orthorhombic Sc4 Y1 Zr1 (Amm2) was studied in DFT (r2SCAN), where its elastic stiffness constant C44 equals 29.6 GPa, its elastic stiffness constant C55 equals 33.9 GPa and its elastic stiffness constant C66 equals 31.2 GPa.

Ba7Ir(BO3)6 (R-3) was studied in DFT (r2SCAN), where its elastic stiffness constant C11 equals 100 GPa, its elastic stiffness constant C12 equals 41.7 GPa, its elastic stiffness constant C13 equals 61.2 GPa, its elastic stiffness constant C33 equals 142 GPa, its elastic stiffness constant C44 equals 32.9 GPa and its elastic stiffness constant C14 equals -0.9 GPa.

tetragonal Rh1 Zr5 (P4/mmm) was studied in DFT (r2SCAN), where its elastic stiffness constant C11 equals 180 GPa, its elastic stiffness constant C12 equals 76.8 GPa, its elastic stiffness constant C13 equals 87.5 GPa, its elastic stiffness constant C33 equals 125 GPa, its elastic stiffness constant C44 equals 58.7 GPa and its elastic stiffness constant C66 equals 33.8 GPa.

Tm2(C2O4)3·6H2O (P-1) was studied in r²SCAN+rVV10, where its elastic stiffness constant C11 equals 69.5 GPa, its elastic stiffness constant C12 equals 23.8 GPa, its elastic stiffness constant C13 equals 49.9 GPa, its elastic stiffness constant C22 equals 46.4 GPa, its elastic stiffness constant C23 equals 25.3 GPa and its elastic stiffness constant C33 equals 98.2 GPa.